Simulation summary

An O atom (neighbours Zn at 2.00 Å (which has 4 O), Zn at 2.09 Å (4 O), In at 2.11 Å (5 O), In at 2.20 Å (6 O)) in amorphous indium gallium zinc oxide with an atomic ratio of In:Ga:Zn = 1:1:4 (quenched, defect-free, sample ID 6, 1 eV broadening applied, energy calibrant: measured ZnO peak) was studied in r2SCAN with half a core hole (remark: not checked against measurements; a learned potential made the glass), where its peak cross-section of the O K-edge absorption (1st of 4 peaks) equals 0.93 Mb, its peak cross-section of the O K-edge absorption (2nd of 4 peaks) equals 1.04 Mb, its peak cross-section of the O K-edge absorption (3rd of 4 peaks) equals 0.77 Mb and its peak cross-section of the O K-edge absorption (4th of 4 peaks) equals 0.83 Mb.